Computed values

ZnHf2Zr3Ta2O16 (P-1) was studied in DFT-r2SCAN, where its energy of formation equals -3.4 eV/atom.

HgTaO3 (P41212) was studied in DFT-r2SCAN, where its energy of formation equals -2.3 eV/atom.

MnNi4Ga2Al (R-3m) was studied in DFT-r2SCAN, where its energy of formation equals -0.4 eV/atom.

Within DFT-r2SCAN, Ti4V5MnFe14Si8 (F-43m) is found to have an energy of formation of -0.4 eV/atom.

InAl3Bi4 (I-42m) was studied in DFT-r2SCAN, where its energy of formation equals 0.0 eV/atom.

Within r2SCAN+rVV10, Sb4Se5S (P21/m) is found to have an energy of formation of -0.3 eV/atom.

Ca2BiMnSe4 (P4/mmm) was studied in r2SCAN+rVV10, where its energy of formation equals -1.3 eV/atom.

Be2Ge3O8 (Pmn21) was studied in DFT-r2SCAN, where its energy of formation equals -2.1 eV/atom.

Within DFT-r2SCAN, GaAlSi2As2 (P3m1) is found to have an energy of formation of -0.3 eV/atom.

Sn(NH3)BrCl (P1) was studied in rev-vdW-DF2, where its energy of formation equals -0.7 eV/atom.

Within DFT-r2SCAN, half-Heusler titanium cobalt antimonide (F-43m) is found to have an energy of formation of -0.7 eV/atom.

ZnSiAs2 (zinc silicon arsenide) (P-42c) was studied in r2SCAN+rVV10, where its energy of formation equals -0.2 eV/atom. When ZnSiAs2 (I-42d) is measured, the formation enthalpy is -92.9 kJ/mol, or -0.241 eV/atom.